[r²SCAN+U] Rb2KUCl8 (space group P2/m): formation enthalpy = -2.0 eV per atom
[r2SCAN] La2ScAl (space group P2_1/m): second-order elastic constant C44 = 31.4 GPa, second-order elastic constant C55 = 17.1 GPa, second-order elastic constant C66 = 25.5 GPa, second-order elastic constant C15 = -3.1 GPa, second-order elastic constant C25 = -2.3 GPa, second-order elastic constant C35 = -4.1 GPa
[r2SCAN] Ba6Y3Cu9O20 (space group Pmmm): average Bader charge of Ba = 1.55 e, average Bader charge of Y = 2.24 e, average Bader charge of Cu = 1.03 e, average Bader charge of O = -1.26 e
[r2SCAN] AuSO4 (space group C2/c): maximum integrated spin magnetization within an atomic sphere = 0.53 μ_B, average spin splitting within 1 eV below the valence band maximum = 0.039 eV, average spin splitting in the lowest 1 eV of unoccupied states = 0.017 eV, relative energy of the lowest-lying non-altermagnetic spin structure (lowest altermagnet taken as zero) = 1.6 meV per magnetic atom